First-principles data

Mg2SbAsTe4Br2 (Cm) was studied in DFT (r2SCAN), where its volume equals 31.5 Å³/atom.
Within hybrid DFT (HSE06), ZnLaSbS (R-3m, No. 166) is found to have a calculated widest gap near the Fermi level of 0.351 eV and a calculated gap between filled and empty levels of 0.351 eV.